Computed values

formula; case; method; remark; average chemisorption or physisorption energy per adsorbate at 0.6 per nm², negative if bound [eV]; average chemisorption or physisorption energy per adsorbate at 1.2 per nm², negative if bound [eV]; average chemisorption or physisorption energy per adsorbate at 1.8 per nm², negative if bound [eV]; average chemisorption or physisorption energy per adsorbate at 2.4 per nm², negative if bound [eV]; average chemisorption or physisorption energy per adsorbate at 3.0 per nm², negative if bound [eV]
adlayer of dmbd on Ru(10-15); 1.69 nm² cell, dmbd: 2,3-dimethylbutadiene; rev-vdW-DF2; not checked against measurements; -3.16; -3.07; -2.96; -2.77; -2.14